First-principles data

B₄PAsSb₂ in Pmm2, at 4 gigapascals by PET-MAD-S 1.6 (machine-learned potential) → volume 14.8 Å³/atom
V3Ta2MoC6 in P4mm by r2SCAN → volume 10.0 Å³/atom
CsCl-type cobalt monosilicide, -1.5% isotropic strain within the (001) plane by HSE06 → volume 10.4 Å³/atom
Ag5Sn in P-62m, -1% biaxial strain in the (0001) plane by r2SCAN+D3(BJ) → volume 17.6 Å³/atom
ScAlPAs in Cm by PBEsol → volume 24.0 Å³/atom
AuMgRbS₂ in Cmme by r2SCAN → volume 25.8 Å³/atom
Zn2HgS3 in I212121 by PBEsol → volume 18.9 Å³/atom
Sn₃SeS₅ in R3 by rVV10 → volume 24.2 Å³/atom
CdHg5S4Te2 in P3m1 by HISS → volume 28.3 Å³/atom
Hf2N2O in C2/m by PBEsol → volume 13.3 Å³/atom
CdHgSe₂ in R3m by r2SCAN → volume 29.2 Å³/atom
Cd₄MgO₅ in I4̄, uniaxial strain ∥ [001]: -0.75% by MACE-MPA-0 (machine-learned potential) → volume 15.9 Å³/atom